[rev-vdW-DF2] SiH₃CH₃(ads) on (Co,Si)-terminated CoSi(100) with CO(ads) already present at 3.4 nm⁻², surface cell area 1.17 nm²: minimum bond length from adsorbed-species silicon to surface cobalt = 2.25 angstrom, minimum Si(ads)-Si(surf) bond distance = 2.54 angstrom, minimum bond length from adsorbed-species hydrogen to surface cobalt = 1.52 angstrom, minimum bond length from adsorbed-species hydrogen to surface silicon = 1.75 angstrom, intra-adsorbate C–H bond length = 1.10 angstrom, intra-adsorbate C–Si bond length = 1.87 angstrom
[rev-vdW-DF2] SiH₃ on the Si-terminated (111) surface of CoSi₂ precovered with 9.0 Cl/nm², surface cell area 1.12 nm² (remark: the layer rearranges into a higher form than its reference, and a lower one may exist; may include a further rebuilding of the surface): minimum bond length from adsorbed-species silicon to surface cobalt = 2.38 angstrom, minimum Si(ads)-Si(surf) bond distance = 2.92 angstrom, intra-adsorbate Si–H bond length = 1.50 angstrom